DFT results

r²SCAN run on interstitial O near the interface of amorphous SiO2 on amorphous InGaZnO4 (model 2), 0.4 Å from interface 2 in a-SiO2, bonded to 2 O for q = +2 and to 1 Si + 2 Zn for q = -2 (remark: one site in one model; includes a wider rearrangement of the stack; the defect moves or rebonds away from this site; not converged with the cell's size; the same calculation in HSE06 missed its lab check) finished: (-1/-2) charge transition level above the VBM of amorphous InGaZnO4 = 0.94 eV